DFT results

r2SCAN meta-GGA gives sodium lithium selenide (NaLiSe2) (P6_3/mmc) a formation enthalpy of -1.0 eV atom⁻¹.
r2SCAN meta-GGA gives As2Ca2OSr2 (Imm2) a formation enthalpy of -1.9 eV atom⁻¹.
PBE+U gives lithium vanadium oxide (LiV7O12) (C2/m) a formation enthalpy of -2.4 eV atom⁻¹.
r2SCAN meta-GGA gives NaLaTi2O6 (P4/mmm) a formation enthalpy of -3.3 eV atom⁻¹.
PET-OMat-S (machine-learned potential) gives niobium tantalum nitride (Nb4TaN5) (C2/m) a formation enthalpy of -0.9 eV atom⁻¹.
rVV10 gives tungsten tin sulfide (WSnS4) (P-6m2) a formation enthalpy of -0.4 eV atom⁻¹.
SevenNet-l3i5 (machine-learned potential) gives the Ni-Ag-Sn compound Ni2AgSn2 (P3m1) a formation enthalpy of -0.2 eV atom⁻¹.
PBE+D3(BJ) predicts that LaNaOS (P4/nmm) has a formation enthalpy of -2.4 eV atom⁻¹.
PBE+U predicts that barium indium chromium fluoride (BaInCrF7) (C2/c) has a formation enthalpy of -3.3 eV atom⁻¹.
revTPSS predicts that hafnium vanadium oxide (HfVO4) (Pmn2_1) (remark: doubtful: it includes the strain energy of another functional's geometry) has a formation enthalpy of -2.8 eV atom⁻¹.
Experiment gives CuInTe2 (I-42d) a formation enthalpy of -107.1 kJ/mol, or -0.2775 eV/atom. PET-MAD-S 1.6 (machine-learned potential) predicts that CuAu-ordered copper indium telluride has a formation enthalpy of -0.4 eV atom⁻¹.
DFT (PBE) gives a sheet of GeGaSbTe4 a formation enthalpy of -0.1 eV atom⁻¹.
SevenNet-l3i5 (machine-learned potential) gives AsBr2CsSn2 (P-6m2) a formation enthalpy of -0.8 eV atom⁻¹.
DFT (PBE) gives HgSSeZn (R3m) a formation enthalpy of -0.4 eV atom⁻¹.
DFT-LDA gives AsHg2RbSe (I-4m2) a formation enthalpy of -0.3 eV atom⁻¹.
r2SCAN+D4 predicts that C2F3Li4N3 (P-62m) (remark: doubtful: it includes the strain energy of another functional's geometry) has a formation enthalpy of -0.5 eV atom⁻¹.
DFT (PBEsol) predicts that Mo4S3Se3Te2 (P3m1) (remark: doubtful: it includes the strain energy of another functional's geometry) has a formation enthalpy of -0.7 eV atom⁻¹.
r2SCAN meta-GGA gives the Cu-Zn compound Cu7Zn (P2/m) (remark: doubtful: it includes the strain energy of another functional's geometry) a formation enthalpy of 0.0 eV atom⁻¹.
DFT (PBEsol) predicts that Ni2TiO4 (Fd-3m) has a formation enthalpy of -1.7 eV atom⁻¹.
r2SCAN meta-GGA predicts that the Ti-Mo-Nb-Co compound TiMo2NbCo8 (P3m1) (remark: doubtful: it includes the strain energy of another functional's geometry) has a formation enthalpy of 0.0 eV atom⁻¹.
PET-MAD-S 1.6 (machine-learned potential) predicts that ClF4P (P4/nmm) has a formation enthalpy of -2.2 eV atom⁻¹.
PBE+D3(BJ) predicts that zinc lead oxide (Zn3Pb5O8) (P4mm) has a formation enthalpy of -1.1 eV atom⁻¹.
r2SCAN+rVV10 predicts that GeIr2Pd2Si3 (Pm) (remark: doubtful: it includes the strain energy of another functional's geometry) has a formation enthalpy of -0.6 eV atom⁻¹.
PBE+U gives lithium manganese aluminum oxide (Li4Mn3AlO8) (C2) a formation enthalpy of -2.4 eV atom⁻¹.
DFT (PBEsol) gives B2Ca2HgO6 (R-3m) (remark: doubtful: it includes the strain energy of another functional's geometry) a formation enthalpy of -2.3 eV atom⁻¹.
DFT-LDA gives C5Si3Ti2 (R3m) (remark: doubtful: it includes the strain energy of another functional's geometry) a formation enthalpy of -0.1 eV atom⁻¹.
PBE+D3(BJ) predicts that NbS2Se2W (P-6m2) has a formation enthalpy of -0.8 eV atom⁻¹.
DFT (PBE) predicts that La3N3O4Ti2 (Immm) has a formation enthalpy of -2.5 eV atom⁻¹.
r2SCAN meta-GGA gives BaSrZnAs2 (P3m1) (remark: doubtful: it includes the strain energy of another functional's geometry) a formation enthalpy of -1.0 eV atom⁻¹.
DFT (PBE) gives the Fe-Ag compound FeAg (R-3m) a formation enthalpy of 0.4 eV atom⁻¹.
r2SCAN+rVV10 gives tin lead silicide (Sn5Pb4Si) (R3m) (remark: doubtful: it includes the strain energy of another functional's geometry) a formation enthalpy of 0.2 eV atom⁻¹.
PET-OMat-S+D3(BJ) (machine-learned potential) gives LiBS2 (I-42d) a formation enthalpy of -0.9 eV atom⁻¹.